Calculated properties

compound & case & functional & remark & E$_a$ from the adsorbed reactant [eV] & E$_{TS}$ relative to the gas-phase reactant [eV] \\
\hline
reaction Ru(Me-amd)2(CO)2* → Ru(Me-amd)2(CO)* + CO* on Ru(0001) precovered with 7.5 O per nm² & 1.59 nm² cell, Me-amd: N,N'-dimethylacetamidinate & rev-vdW-DF2 & this method missed its lab check on clean surfaces' barriers; the barrier may be far too high, as the path may not begin at the reactant's lowest pose & 0.78 & -2.73 \\